With r2SCAN with independent particles and HSE06's gap, at long wavelengths, we obtain for Ca2CuZn2P3 (P6_3/mmc) (gap: HSE06, wavelength: 589, thickness: 500) a long-wave refractive index by independent particles of 3.09 and a long-wave birefringence by independent particles of 0.097. With r2SCANh, we obtain for Ca2YNbO6 (R3) a calculated band gap of 5.3 eV. Calculations on CrB-type ThIr with r2SCAN yield a density of 15.02 g/cm³, an energy above competing phases of -181 meV/atom, a cohesive energy of 7.62 eV/atom and a states at Fermi level of 0.59 per eV per atom. With HSEsol, we obtain for CsSnCl3 (R3m) a net moment of 0.0 μB/atom. Calculations on LaFe2Si2 (I4/mmm) (spin polarization neglected) with r2SCAN yield a shear modulus of 78 GPa and a Young's modulus of 191 GPa. With r2SCAN+rVV10, we obtain for Cs2ReCl6 (Fm-3m) an energy of formation of -1.7 eV/atom. With PBE, we obtain for Li6SeS2 (P-62m) an energy of formation of -1.3 eV/atom. Calculations on CsKTe3 (Cmc2_1) with HSE06 yield a calculated band gap of 0.9 eV. With PBE, we obtain for Na2Cd2O3 (I4_1md) an energy of formation of -1.2 eV/atom. With r2SCAN, we obtain for FeBeSi (I4mm) an energy of formation of -0.3 eV/atom. Calculations on Re3Se4Br (P-1) with HSE06 yield a calculated band gap of 1.6 eV. Calculations on NaAlSe2 (I-42d) with HSE06 yield an energy of formation of -1.2 eV/atom.